Simulation summary

With SevenNet-0 (machine-learned potential), we obtain for Cu₂CdPbSTe₃ (Cm) a formation energy of -0.25 eV per atom.
Calculations on SrCaO₂ (I4₁/amd) with DFT-LDA yield a calculated smallest direct gap of 3.297 eV.